Task: estimate the r²SCAN with independent particles and HSE06's gap result for monoclinic Sr₂PI₂ (C2/m, no. 12) (gap: HSE06, wavelength: 589, thickness: 500).
Answer: linear absorption coefficient at a wavelength of 589 nm 1.64 per μm, theoretical maximum solar cell efficiency for a film 500 nm thick 18.6 % and ε∞ (IPA) 4.84